DFT results

1. ordered W$_{0.25}$Mo$_{0.75}$N (#164), under uniaxial strain of -2% in the [1$\bar{1}$00] direction: PET-MAD-S 1.6 (machine-learned potential) strain energy per atom 4.601 meV atom⁻¹, uniaxial stress (+ tensile, − compressive) -7.474 GPa